## GaAs, defect pair of an O atom occupying an As lattice site and a Ga monovacancy, charge -1, spin 1/2, about Cs symmetry, nucleus: Ga with 4 As at 2.46 to 2.50 Å, 2.47 Å from the atom with the most spin, mean of 2 alike
HSE results
∫(ρ↑ − ρ↓) dV over the atom's Voronoi cell: 0.037 electrons
s-projected spin magnetization within the atom's PAW sphere: 0.003 electrons
local p-channel spin population (PAW-sphere projection): 0.024 electrons
N_d↑ − N_d↓ in the atom's PAW sphere: 0.006 electrons

## the reaction CH3CHCH2N(CH3)CH3* → CH3N(CH3)CH2CHCH2* + H* on Ni/Si-terminated NiSi(111)
harmonic transition-state theory on r2SCAN+rVV10//rev-vdW-DF2 results
remark: the same calculation in rev-vdW-DF2 missed its lab check on barriers
log10 of the forward rate constant in s⁻¹ at 200 °C: -3.6
log10 of the forward rate constant in s⁻¹ at 300 °C: -0.7
log10 of the forward rate constant in s⁻¹ at 400 °C: 1.4
log10 of the reverse reaction rate per site in s⁻¹ at unit coverages and 300 °C: -3.0

## the gas-phase dissociation S3 → S2 + S, parent molecule: trisulfur
r2SCAN-D4//ωB97X-D3(BJ) results
remark: not checked against measurements
BDE(0 K): 2.66 eV

## gas-phase ligand exchange WH2Cp2 + Al(CH3)3 → WH(CH3)Cp2 + AlH(CH3)2
ωB97X-D3(BJ) results
W–C internuclear separation for the new bond in the first-listed product: 2.24 Å
Mayer bond order (MBO) of the newly formed W–C bond in the first product: 0.98
Hirshfeld atomic charge of tungsten in product 1: 0.25 e
distance between the newly bonded Al and H atoms in the second product: 1.59 Å
Mayer bond index for the Al-H bond formed in the second product: 0.94
Al Hirshfeld charge (product 2): 0.55 e

## low-density a-InGaZnO4 model with ρ = 5.24 g·cm⁻³, O atom (bonded to 2 Ga and 1 Zn; 3.88 Å from the defect) at an O vacancy holding one H (charge +1; as H on metal; the missing O was bonded to 2 Ga and 1 Zn; nearest metals Ga at 1.7 Å, Ga at 1.8 Å, Zn at 3.4 Å, Ga at 3.9 Å and In at 3.9 Å)
r²SCAN results
remark: not checked against measurements; a learned potential made the glass; without the cell's charged background, about 0.2 eV higher per unit of positive charge; with the core hole its sign may differ
O 1s binding energy shift without final-state effects, relative to the O average in the defect-free film: 0.12 eV
change in the atom's initial-state O 1s binding energy on introducing the defect: -0.04 eV

## wurtzite ZnO co-doped with Na (8.33% of cation sites) and Y (8.33% of cation sites), stress-free, Zn40Na4Y4O48 SQS supercell, one configuration
r2SCAN+rVV10 results
remark: not checked against measurements
cell length a: 3.311 Å
c: 5.195 Å

## clean Ru(0001), TiCl4 adsorbed, lateral cell area: 1.01 nm²
rev-vdW-DF2//r2SCAN+rVV10 results
remark: this method missed its lab check on desorption
E_ads of the molecule (negative = bound): -2.96 eV

## zinc-blende InP (F-43m), interstitial P, charge 0, spin 1/2, about Cs symmetry, nucleus: P with 4 In at 2.52 to 2.56 Å, 4.16 Å from the atom with the most spin, mean of 2 alike
PBEsol on HSE06 geometries results
∫(ρ↑ − ρ↓) dV over the atom's Voronoi cell: 0.012 electrons

## polar Pca2₁ Hf0.5Zr0.5O2 with cation-site fractions of 6.25% Y and 6.25% Ta, (001) film, equibiaxial strain +2%, one SQS realization, cell contents Hf14Zr14Y2Ta2O64
DFT-LDA results
remark: not checked against measurements
cell length a: 5.306 Å
unit-cell edge b: 5.107 Å
c: 4.958 Å

## splitting of adsorbed SiH2Cl2 into adsorbed SiH2Cl and one chlorine adatom on the silicon-terminated (210) face of HfSi (axis lengths b < c < a)
harmonic transition-state theory on r2SCAN+rVV10//rev-vdW-DF2 results
remark: the same calculation in rev-vdW-DF2 missed its lab check on barriers; it probably has a faster way to split
log10 of the forward rate constant in s⁻¹ at 200 °C: 11.0
log10 of the forward rate constant in s⁻¹ at 300 °C: 11.3
log10 of the forward rate constant in s⁻¹ at 400 °C: 11.5
log10 of the reverse reaction rate per site in s⁻¹ at unit coverages and 300 °C: 6.2
log10 of the probability of reaction per surface impingement from the gas at 300 °C: 0.0

## Rb + Hg system (two neutral atoms in free space), most stable electronic state found, E = 0 for the dissociated atoms
scalar-relativistic r2SCAN results
remark: not checked against measurements
interaction energy at a separation of 1.4 Å: 50.84 eV
interaction energy at a separation of 1.5 Å: 35.22 eV
interaction energy at a separation of 1.6 Å: 24.73 eV
interaction energy at a separation of 1.8 Å: 12.71 eV
interaction energy at a separation of 2 Å: 6.858 eV
interaction energy at a separation of 2.2 Å: 3.836 eV

## wurtzite GaN (P63mc), Fe on Ga's site next to interstitial H, charge +1, spin 5/2, about C3v symmetry, nucleus: N with 1 Fe at 1.91 Å and 3 Ga at 1.95 to 1.99 Å, 1.91 Å from the atom with the most spin, mean of 3 alike
HSE results
principal component of A(¹⁴N) with the smallest absolute value: 2.90 MHz
nitrogen-14 hyperfine interaction tensor eigenvalue with the middle absolute value: 3.58 MHz
largest-magnitude principal value of the ¹⁴N hyperfine tensor: 5.63 MHz
core-polarization contribution to the ¹⁴N isotropic hyperfine coupling constant: -1.94 MHz